compound, symmetry, case, method, remark, mean atomic volume [Å³ per atom]
Ba2GeHfO6, "P4/mmm, tetragonal", -, optB86b-vdW, -, 13.4
CoH6KZn, "P312, trigonal", under 15 GPa pressure, PET-OMat-S (machine-learned potential), -, 7.8
MnCo6Ga6, Immm, -, r²SCAN, -, 13.2
magnesium orthotitanate, "Imma, orthorhombic", -, PBEsol, -, 10.7
beta-oxygen, "R-3m, rhombohedral", +1% biaxial strain parallel to (0001), rVV10, doubtful: two programs disagree under rVV10, 18.0
IrV5, "Cmmm, orthorhombic", +1.5% biaxial strain parallel to (100), PET-OMAD-S (machine-learned potential), -, 13.2
CoMn2Pd9, "I4/mmm, tetragonal", "I4/mmm ordered phase, 56% dissimilar pairs", PBEsol, -, 14.1
ZrPt6Ag, Cmmm, P4/mmm order, PBEsol, -, 15.6